At the r2SCAN+rVV10 level, a surface O atom (bonded to 3 Hf, and to Hf of the adsorbate; 1.3 Å below the adsorbate-free surface's top heavy atom) beside the adsorbed product of the step O-Hf(NMe2)3* + O → O-Hf(NMe2)2(NMeCH2)* + OH (earlier: Hf(NMe2)4 binds at O-H and loses NMe2 as HNMe2) on hydroxylated monoclinic HfO2(-111) surface (2.3 terminal OH/nm², 2.3 bridging OH/nm²) (adsorbate coverage of 0.76 per nm²) (remark: the product may have lower forms) shows a shortest O-Hf bond distance of 2.19 Å, a max. O-Hf bond distance of 2.29 Å and an O–Hf bond length to the adsorbate of 2.20 Å.